Simulation summary

r2SCAN+rVV10 gives B₅P₃AsSb [R3m, #160] an orientationally averaged effective hole mass (harmonic average) of 0.318 m0.
DFT (PBEsol) gives CsMg₄Bi₃ [P4/mmm, #123] (remark: doubtful) a direction-averaged optical dielectric constant of 11.41 and an isotropically averaged refractive index n(λ → ∞) of 3.378.
DFT (PBEsol) gives KNa₂H₃ [Immm, #71] a static εr of 20.7.
DFT (PBEsol) gives Zn₅Cu₄ [I4/mmm, #139] an average volume per atom of 12.5 A^3/atom.
DFT (LDA) gives LaCoIrGe₂ [I-4m2, #119] (remark: doubtful: it includes the strain energy of another functional's geometry) a ΔEf of -0.71 eV atom⁻¹.
HISS predicts that D03 triiron silicide (-2.4% axial strain in the [001] direction) (remark: doubtful) has a lowest zone-centre optic mode frequency (negative when imaginary) of -57.10 cm-1.
DFT (r2SCAN) gives BaBi₂S₂O₄ [C2, #5] a ΔEf of -1.15 eV atom⁻¹.
SevenNet-0 (machine-learned potential) predicts that La₂CrMoO₈ [C2, #5] (+3% axial strain in the [001] direction) has an average volume per atom of 14.0 A^3/atom.
DFT (r2SCAN) predicts that LaAuOSe [P4/nmm, #129] (remark: without LO-TO splitting) has a highest-frequency Γ mode without LO–TO splitting of 425 cm-1.
DFT (PBEsol) gives m-hafnium oxide (-1.2% axial strain in the [100] direction) a lowest zone-centre optic mode frequency (negative when imaginary) of 124.7 cm-1, an orientation-averaged phonon thermal conductivity at 300 K of 13.33 W/m-K and an isotopically pure lattice thermal conductivity κ_pure at 300 K, averaged over x, y and z of 13.38 W/m-K. In experiments on unstrained HfO2 (monoclinic, P21/c), the thermal conductivity is 1.14 W/(m K).
hybrid DFT (HSE06) gives Mg2Hg4SeS5 [Cm] a ΔEf of -0.68 eV atom⁻¹.
HSEsol gives LiYAuIn [F-43m, #216] a theoretical energy gap of 0.20 eV.